DFT results

reaction Rh(MeCp)(chd)* + O* → Rh(cyclo[C(CH2)CHCHCHCH])(chd)* + OH* on Rh(111) precovered with 7.6 O per nm², 1.57 nm² cell, chd: 1,3-cyclohexadiene by rev-vdW-DF2 (remark: the layer has a lower arrangement that the search missed; the layer rearranges into a higher form than its reference, and a lower one may exist; the search may have missed a lower arrangement of the layer) → C–H distance in the transition state, breaking bond 1.55 Å, H–O distance in the transition state, forming bond 1.11 Å, magnitude of the imaginary frequency at the transition state in the rigid-slab approximation 664 cm^-1, q$_{Bader}$(ads) at the TS 0.06 e, ΔE$_{ZPE}$‡ for the forward reaction -0.14 eV